| Compound | Case | Functional | Remark | Segregation energy of Ge from the film's middle, negative if favorable [eV per Ge] |
|---|---|---|---|---|
| free-standing (010) slab of polar orthorhombic (Pca21) Hf0.5Zr0.5O2 with 6 cation layers | polar axis c, Hf and Zr in alternate planes, 2×1 cell, bare, doped with 1 Ge for Hf per 53 Å² cell, dopants in the second cation layer | r2SCAN on r2SCAN+rVV10 geometries | the same calculation in r2SCAN+rVV10 missed its lab check | -0.460 |